compound	space group	functional	result
Sr3Fe2RhO9	P4/mmm	r²SCAN+U	imaginary dielectric function ε_2 (interband only) at 0.5 eV 8.6; imaginary dielectric function ε_2 (interband only) at 0.75 eV 6.6; imaginary dielectric function ε_2 (interband only) at 1 eV 7.9; imaginary dielectric function ε_2 (interband only) at 1.25 eV 8.4; imaginary dielectric function ε_2 (interband only) at 1.5 eV 5.5; imaginary dielectric function ε_2 (interband only) at 2 eV 7.5
SrMg2	Fd-3m, No. 227	DFT-r2SCAN	imaginary dielectric function ε_2 (interband only) at 0.5 eV 54; imaginary dielectric function ε_2 (interband only) at 0.75 eV 57; imaginary dielectric function ε_2 (interband only) at 1 eV 38; imaginary dielectric function ε_2 (interband only) at 1.25 eV 21; imaginary dielectric function ε_2 (interband only) at 1.5 eV 13; imaginary dielectric function ε_2 (interband only) at 2 eV 5.4
YMg11Au	C2/m, No. 12	DFT-r2SCAN	imaginary dielectric function ε_2 (interband only) at 3 eV 7.1; imaginary dielectric function ε_2 (interband only) at 5 eV 1.7
Sc6OsTe2	P-62m, No. 189	DFT-r2SCAN	imaginary dielectric function ε_2 (interband only) at 0.5 eV 63; imaginary dielectric function ε_2 (interband only) at 0.75 eV 29; imaginary dielectric function ε_2 (interband only) at 1 eV 34; imaginary dielectric function ε_2 (interband only) at 1.25 eV 23; imaginary dielectric function ε_2 (interband only) at 1.5 eV 23; imaginary dielectric function ε_2 (interband only) at 2 eV 13
LaCu4Ag	F-43m	DFT-r2SCAN	imaginary dielectric function ε_2 (interband only) at 0.5 eV 128; imaginary dielectric function ε_2 (interband only) at 0.75 eV 42; imaginary dielectric function ε_2 (interband only) at 1 eV 24; imaginary dielectric function ε_2 (interband only) at 1.25 eV 12; imaginary dielectric function ε_2 (interband only) at 1.5 eV 8.4; imaginary dielectric function ε_2 (interband only) at 2 eV 21
Rh4AsP	R-3m, No. 166	DFT-r2SCAN	imaginary dielectric function ε_2 (interband only) at 3 eV 8.2; imaginary dielectric function ε_2 (interband only) at 5 eV 11
Rh3BSb	P-1, No. 2	DFT-r2SCAN	imaginary dielectric function ε_2 (interband only) at 3 eV 14; imaginary dielectric function ε_2 (interband only) at 5 eV 9.8
MgAuZn11	C2/m, No. 12	DFT-r2SCAN	imaginary dielectric function ε_2 (interband only) at 0.5 eV 152; imaginary dielectric function ε_2 (interband only) at 0.75 eV 96; imaginary dielectric function ε_2 (interband only) at 1 eV 65; imaginary dielectric function ε_2 (interband only) at 1.25 eV 46; imaginary dielectric function ε_2 (interband only) at 1.5 eV 40; imaginary dielectric function ε_2 (interband only) at 2 eV 30
SbP5	P2_1/m, No. 11	DFT-r2SCAN	imaginary dielectric function ε_2 (interband only) at 3 eV 20; imaginary dielectric function ε_2 (interband only) at 5 eV 12
VCr2B6	P6/mmm, No. 191	DFT-r2SCAN	imaginary dielectric function ε_2 (interband only) at 3 eV 13; imaginary dielectric function ε_2 (interband only) at 5 eV 8.8
Y3As2S	P-3m1	DFT-r2SCAN	imaginary dielectric function ε_2 (interband only) at 0.5 eV 0.69; imaginary dielectric function ε_2 (interband only) at 0.75 eV 0.35; imaginary dielectric function ε_2 (interband only) at 1 eV 0.22; imaginary dielectric function ε_2 (interband only) at 1.25 eV 0.17; imaginary dielectric function ε_2 (interband only) at 1.5 eV 0.15; imaginary dielectric function ε_2 (interband only) at 2 eV 3.4
Pt6Ge2Si	P-62m, No. 189	DFT-r2SCAN	imaginary dielectric function ε_2 (interband only) at 0.5 eV 23; imaginary dielectric function ε_2 (interband only) at 0.75 eV 8.5; imaginary dielectric function ε_2 (interband only) at 1 eV 16; imaginary dielectric function ε_2 (interband only) at 1.25 eV 23; imaginary dielectric function ε_2 (interband only) at 1.5 eV 26; imaginary dielectric function ε_2 (interband only) at 2 eV 31
HfNiCu	Cmmm, No. 65	DFT-r2SCAN	imaginary dielectric function ε_2 (interband only) at 0.5 eV 18; imaginary dielectric function ε_2 (interband only) at 0.75 eV 15; imaginary dielectric function ε_2 (interband only) at 1 eV 14; imaginary dielectric function ε_2 (interband only) at 1.25 eV 13; imaginary dielectric function ε_2 (interband only) at 1.5 eV 13; imaginary dielectric function ε_2 (interband only) at 2 eV 16
Pd8Ge2As	C2/m, No. 12	DFT-r2SCAN	imaginary dielectric function ε_2 (interband only) at 3 eV 12; imaginary dielectric function ε_2 (interband only) at 5 eV 6.5
Ni3Cu	P-6m2, No. 187	DFT-r2SCAN	imaginary dielectric function ε_2 (interband only) at 3 eV 10; imaginary dielectric function ε_2 (interband only) at 5 eV 4.2
Ba2Ag3BiSb4	P-4m2, No. 115	r²SCAN+rVV10	imaginary dielectric function ε_2 (interband only) at 3 eV 13; imaginary dielectric function ε_2 (interband only) at 5 eV 6.5